Computed values

formula, case, method, remark, result
amorphous HfO2 with 6.7×10¹⁴ OH/cm², "reaction O-H* + HfCp2Cl2 → O-Hf(C5H5)Cl2* + CpH (HfCp2Cl2 = dichlorobis(cyclopentadienyl)hafnium) at a full inhibitor layer of (dimethylamino)trimethylsilane (bound by SiMe3(NMe2) + H* → SiC3H9* + C2H7N; 2.5 per nm²), less one molecule per cell,, supercell area 1.19 nm², p_gas = 10 Pa", transition-state theory on r2SCAN+rVV10, "not checked against measurements; from a constrained structure, not a true saddle; one patch of a glass that a learned potential made; with estimated vibrations", "log₁₀ of the Arrhenius prefactor for the surface reaction starting from the adsorbed state, in s⁻¹, at 250 °C 11.6; lg(k/s⁻¹) for the reaction starting from the adsorbed state, 250 °C -11.1"
amorphous Si3N4 with 4.3 NH2 and 4.3 NH per nm², "reaction BuNH2 → C4H10N* + H* (by N-H scission, opening one of the surface's Si-N bonds; BuNH2 = butylamine), 1.16 nm² cell, gas at 10 Pa", transition-state theory on r2SCAN+rVV10, this method missed its lab check on sticking probabilities; its edge-sharing tetrahedra may be unusually reactive; one patch of a glass that a learned potential made; the slab has a lower form; with estimated vibrations, "log₁₀ of the Arrhenius prefactor for the surface reaction starting from the adsorbed state, in s⁻¹, at 250 °C 13.2; lg(k/s⁻¹) for the reaction starting from the adsorbed state, 250 °C -2.1"
clean ruthenium (0001) surface, "reaction Mo(NtBu)2(NMe2)2 → Mo(NtBu)(NMe2)2* + NtBu* (Mo(NtBu)2(NMe2)2 = bis(tert-butylimido)bis(dimethylamido)molybdenum), supercell area 1.57 nm², p_gas = 10 Pa", transition-state theory on r2SCAN+rVV10, this method missed its lab check on sticking probabilities; other bonds change too; with estimated vibrations, "log₁₀ of the Arrhenius prefactor for the surface reaction starting from the adsorbed state, in s⁻¹, at 250 °C 14.0; lg(k/s⁻¹) for the reaction starting from the adsorbed state, 250 °C 10.4"
bare W(110), "reaction [S]* + HfCp(NMe2)3 → NMe2* + [S]Hf(C5H5)(NMe2)2* (HfCp(NMe2)3 = (cyclopentadienyl)tris(dimethylamido)hafnium) at a full inhibitor layer of butanethiol (bound by BuSH → C4H9* + S* + ½ H2; 2.7 per nm²), 1.48 nm² cell, gas at 10 Pa", transition-state theory on r2SCAN+rVV10, "not checked against measurements; from a constrained structure, not a true saddle; with estimated vibrations", "log₁₀ of the Arrhenius prefactor for the surface reaction starting from the adsorbed state, in s⁻¹, at 250 °C 8.2; lg(k/s⁻¹) for the reaction starting from the adsorbed state, 250 °C -12.2"
clean copper (111) surface, "reaction SiH3(NiPr2) → C6H16NSi* + H* (by C-H scission; SiH3(NiPr2) = (diisopropylamino)silane) at a full inhibitor layer of butanethiol (bound by BuSH → C4H9S* + ½ H2; 6.1 per nm²), supercell area 1.48 nm², p_gas = 10 Pa", transition-state theory on r2SCAN+rVV10, "not checked against measurements; a surface atom is drawn up, over an unknown barrier; from a constrained structure, not a true saddle; with estimated vibrations", "log₁₀ of the Arrhenius prefactor for the surface reaction starting from the adsorbed state, in s⁻¹, at 250 °C 12.4; lg(k/s⁻¹) for the reaction starting from the adsorbed state, 250 °C -37.8"
bare Mo(110), "reaction MoOF4 → MoF4* + O* at a full inhibitor layer of acetylacetone (enol) (bound by Hacac → C5H7O2* + ½ H2; 3.3 per nm²), 1.54 nm² cell, gas at 10 Pa", transition-state theory on r2SCAN+rVV10, "not checked against measurements; each molecule is taken to wait as the bound ion; from a constrained structure, not a true saddle; the adsorbed precursor is ionized, so this holds only at about one per cell; with estimated vibrations", "log₁₀ of the Arrhenius prefactor for the surface reaction starting from the adsorbed state, in s⁻¹, at 400 °C 12.0; lg(k/s⁻¹) for the reaction starting from the adsorbed state, 400 °C 3.8"
amorphous Ta2O5 with 4.7 OH per nm², "reaction Ru(EtCp)2 → Ru(EtCp)* + EtCp* (Ru(EtCp)2 = bis(ethylcyclopentadienyl)ruthenium), 1.27 nm² cell, gas at 10 Pa", transition-state theory on r2SCAN+rVV10, this method missed its lab check on sticking probabilities; a lower path may exist; one patch of a glass that a learned potential made; the slab has a lower form; with estimated vibrations, "log₁₀ of the Arrhenius prefactor for the surface reaction starting from the adsorbed state, in s⁻¹, at 250 °C 11.5; lg(k/s⁻¹) for the reaction starting from the adsorbed state, 250 °C -17.1"
alpha-cristobalite SiO2(101) with 4.9 surface hydroxyls per nm² present as single silanols, "reaction O-[C3H9Si]* + MoO2Cl2 → O-MoOCl2(O[C3H9Si])* at a full inhibitor layer of (dimethylamino)trimethylsilane (bound by SiMe3(NMe2) + H* → SiC3H9* + C2H7N; 2.5 per nm²), supercell area 1.63 nm², p_gas = 10 Pa", transition-state theory on r2SCAN+rVV10, not checked against measurements; with estimated vibrations, "log₁₀ of the Arrhenius prefactor for the surface reaction starting from the adsorbed state, in s⁻¹, at 400 °C 10.6; lg(k/s⁻¹) for the reaction starting from the adsorbed state, 400 °C -2.8"